First-principles data

At the r2SCAN meta-GGA level, the (101) surface plane of cadmium silicon phosphide (CdSiP2) (space group No. 122) (remark: perhaps lowered by a distortion) shows a surface energy of 0.98 J/m2.
According to r2SCAN meta-GGA, the (121) surface plane of Ba4SbCl5 (space group No. 71) has a surface energy of 0.24 J/m2.
At the r2SCAN meta-GGA level, the (001) surface plane of TiW7 (space group No. 123) shows a surface energy of 4.02 J/m2.
At the r2SCAN meta-GGA level, the (112) surface plane of mercuric chromate (HgCrO4) (space group No. 63) (no spin) shows a surface energy of 0.24 J/m2.
According to r2SCAN+rVV10, the (110) surface plane of NaPb4S5 (space group No. 87) has a surface energy of 0.48 J/m2.
According to r2SCAN+rVV10, the (10-17) surface plane of AgRhS2 (space group No. 160) (remark: may be polar) has a surface energy of 0.97 J/m2.
At the r2SCAN meta-GGA level, the (11-2) surface plane of LiSrMgSiN3 (space group No. 12) shows a surface energy of 1.09 J/m2.
At the r2SCAN meta-GGA level, the (0001) surface plane of β-BaZr(PO4)2 (remark: may be polar) shows a surface energy of 2.08 J/m2.
According to r2SCAN meta-GGA, the (110) surface of Cd2Sn2As3P (space group C2) has a surface energy of 0.69 J/m2.
According to r2SCAN+rVV10, the (210) surface plane of In4Bi3As (space group No. 215) has a surface energy of 0.58 J/m2.
According to r2SCAN+rVV10, the (101) surface of RbSr2BiO5 (space group Immm) has a surface energy of 0.89 J/m2.
According to r2SCAN meta-GGA, the (114) surface plane of Cr5B2P (space group No. 140) has a surface energy of 2.48 J/m2.
At the r2SCAN meta-GGA level, the (023) surface plane of Zr4GaC2 (space group No. 63) shows a surface energy of 1.96 J/m2.
According to r2SCAN meta-GGA, the (11-23) surface plane of Zn3ScAlO6 (space group No. 160) has a surface energy of 1.47 J/m2.
At the r2SCAN+rVV10 level, the (121) surface plane of Ba8AuBi5 (space group No. 82) shows a surface energy of 0.60 J/m2.
At the r2SCAN meta-GGA level, the (112) surface of orthorhombic CrVO4 (space group Cmcm) shows a surface energy of 1.02 J/m2.
At the r2SCAN+rVV10 level, the (103) surface plane of dizirconium silicide (Zr2Si) (space group No. 140) shows a surface energy of 2.47 J/m2.
At the r2SCAN meta-GGA level, the (0001) surface plane of ilmenite-type manganese metastannate shows a surface energy of 0.72 J/m2.
At the r2SCAN meta-GGA level, the (20-21) surface plane of SrZn2N2 (space group No. 164) shows a surface energy of 0.84 J/m2.
At the r2SCAN+rVV10 level, the (02-21) surface plane of Ag3SbTe3 (space group No. 161) (remark: perhaps lowered by a distortion) shows a surface energy of 0.35 J/m2.
At the r2SCAN+rVV10 level, the (40-1) surface plane of AgCuZrTe3 (space group No. 12) shows a surface energy of 0.35 J/m2.
At the r2SCAN meta-GGA level, the (001) surface plane of Y4ZrN5 (space group No. 139) shows a surface energy of 1.12 J/m2.
According to r2SCAN+rVV10, the (111) surface plane of Ag2GaTe3 (space group No. 9) has a surface energy of 0.42 J/m2.
According to r2SCAN meta-GGA, the (100) surface of Li2EuSiS4 (space group I-42m) has a surface energy of 0.50 J/m2.